Simulation summary

At the HSE06 hybrid DFT level, the (11-20) surface of Hf4GeC2P (P-6m2) (5.0 Å film) (remark: doubtful: it includes the strain energy of another functional's geometry) shows a surface energy of 2.4 J/m². According to HISS, the (110) surface of Mg-Sc-Zn-In compound MgScZnIn (F$\bar{4}$3m) (film thickness 12.0 Å) (remark: doubtful: it includes the strain energy of another functional's geometry) has a surface energy of 0.9 J/m². According to vdW-DF3-opt1, the (100) surface of MgBa$_{2}$S$_{2}$I$_{2}$ (I4/mmm) (film thickness 5.0 Å) (remark: doubtful: it includes the strain energy of another functional's geometry) has a surface energy of 0.5 J/m². According to HSE06 hybrid DFT, the (11-20) surface of CsZnInCl6 (P312) (6.5 Å film) has a surface energy of 0.0 J/m². At the r2SCAN meta-GGA level, the (110) surface of cesium uranium gold telluride (CsUAuTe$_{3}$) (Cmcm) (film thickness 8.4 Å) (remark: doubtful: it includes the strain energy of another functional's geometry) shows a surface energy of 0.4 J/m². According to HSE06 hybrid DFT, the (100) surface of La-Ir-Sn compound LaIrSn$_{3}$ (I4mm) (film thickness 9.5 Å) (remark: doubtful: it includes the strain energy of another functional's geometry) has a surface energy of 0.8 J/m². According to DFT (PBEsol), the (11$\bar{2}$0) surface of platinum silver boride (Pt$_{2}$AgB) (R3m) (film thickness 7.6 Å) has a surface energy of 1.5 J/m². According to rev-vdW-DF2, the (001) surface of beta-lithium aluminum hydride (film thickness 5.2 Å) (remark: doubtful: it includes the strain energy of another functional's geometry) has a surface energy of 0.3 J/m². According to AM05, the (10$\bar{1}$0) surface of Ni-Au-Cu-Sn compound Ni$_{2}$AuCuSn$_{4}$ (P$\bar{3}$m1) (film thickness 10.5 Å) (remark: doubtful: it includes the strain energy of another functional's geometry) has a surface energy of 1.2 J/m². At the DFT (PBEsol) level, the (100) surface of Ba-Al-Sn compound Ba$_{3}$Al$_{2}$Sn$_{2}$ (Immm) (film thickness 6.9 Å) shows a surface energy of 0.8 J/m². At the r2SCAN meta-GGA level, the (11$\bar{2}$0) surface of Sc-Pt-Cu-Al compound Sc$_{4}$PtCu$_{2}$Al (R$\bar{3}$m) (film thickness 9.2 Å) shows a surface energy of 1.4 J/m². According to PET-OMat-S (machine-learned potential), the (11$\bar{2}$0) surface of barium rhodium antimonide (BaRh$_{2}$Sb) (R$\bar{3}$m) (film thickness 9.0 Å) has a surface energy of 0.9 J/m². According to r2SCAN-L, the (0001) surface of platinum nickel germanide (PtNi$_{2}$Ge$_{4}$) (R$\bar{3}$m) (film thickness 16.9 Å) (remark: doubtful: it includes the strain energy of another functional's geometry) has a surface energy of 1.1 J/m². According to MACE-MPA-0 (machine-learned potential), the (110) surface of Ti-Ta-Ru-Al compound TiTa$_{2}$Ru$_{5}$Al$_{2}$ (P4/mmm) (film thickness 8.7 Å) has a surface energy of 2.2 J/m². According to HISS, the (100) surface of GdFe2B2 (I4/mmm) (7.2 Å film) (remark: doubtful: it includes the strain energy of another functional's geometry) has a surface energy of 1.5 J/m². According to HSE06 hybrid DFT, the (010) surface of Cd$_{2}$OS (Cm) (film thickness 7.7 Å) has a surface energy of 0.4 J/m². According to r2SCAN meta-GGA, the (110) surface of CaAuZn3 (Cmcm) (20.5 Å film) has a surface energy of 0.8 J/m². According to HISS, the (11$\bar{2}$0) surface of magnesium boride (MgB) (R$\bar{3}$m) (film thickness 4.7 Å) (remark: doubtful: it includes the strain energy of another functional's geometry) has a surface energy of 1.8 J/m². At the PET-OMat-S (machine-learned potential) level, the (010) surface of gold germanide (Au$_{3}$Ge$_{2}$) (P$\bar{1}$) (film thickness 5.3 Å) shows a surface energy of 0.4 J/m². At the MACE-MPA-0 (machine-learned potential) level, the (110) surface of V-Ni-Al compound VNi$_{2}$Al (Fm$\bar{3}$m) (film thickness 8.1 Å) shows a surface energy of 1.8 J/m². According to DFT (PBEsol), the (010) surface of Ir-Rh-Al compound IrRhAl$_{4}$ (C2/m) (film thickness 5.4 Å) has a surface energy of 2.4 J/m². At the r2SCAN meta-GGA level, the (100) surface of Ir-Rh compound Ir$_{2}$Rh (I4/mmm) (film thickness 6.7 Å) shows a surface energy of 2.9 J/m². At the N12 level, the (110) surface of V-Mo-Mn compound V$_{2}$MoMn (F$\bar{4}$3m) (film thickness 10.4 Å) (remark: doubtful: it includes the strain energy of another functional's geometry) shows a surface energy of 3.1 J/m². At the DFT-LDA level, the (110) surface of Zr-Zn-Al compound Zr$_{4}$Zn$_{3}$Al (P4/mmm) (film thickness 6.5 Å) (remark: doubtful: it includes the strain energy of another functional's geometry) shows a surface energy of 1.9 J/m². According to HSE06 hybrid DFT, the (10$\bar{1}$0) surface of magnesium yttrium copper germanide (Mg$_{3}$Y$_{3}$CuGe$_{2}$) (P$\bar{6}$2m) (film thickness 12.4 Å) (remark: doubtful: it includes the strain energy of another functional's geometry) has a surface energy of 1.3 J/m². At the DFT (PBEsol) level, the (010) surface of VTi$_{3}$C$_{2}$N$_{2}$ (C2/m) (film thickness 6.0 Å) shows a surface energy of 3.1 J/m². According to r2SCAN meta-GGA, the (110) surface of In$_{3}$NP$_{2}$ (Cmc2$_{1}$) (film thickness 11.5 Å) has a surface energy of 0.6 J/m². According to HSE06 hybrid DFT, the (110) surface of Nb-Au compound Nb$_{2}$Au$_{3}$ (I4/mmm) (film thickness 4.1 Å) (remark: doubtful: it includes the strain energy of another functional's geometry) has a surface energy of 1.7 J/m². According to MACE-MPA-0 (machine-learned potential), the (100) surface of ordered Rb$_{0.5}$K$_{0.5}$SbS$_{2}$ (C2) (film thickness 19.0 Å) has a surface energy of 0.2 J/m². At the DFT (PBEsol) level, the (110) surface of full-Heusler SnPd$_{2}$Mn (film thickness 8.9 Å) shows a surface energy of 1.2 J/m². According to BEEF-vdW, the (101) surface of barium iron phosphide (BaFeP) (P4/nmm) (film thickness 10.6 Å) (remark: doubtful: it includes the strain energy of another functional's geometry) has a surface energy of 0.9 J/m². According to r2SCAN meta-GGA, the (001) surface of TiGa2 (I41/amd) (18.1 Å film) has a surface energy of 1.4 J/m².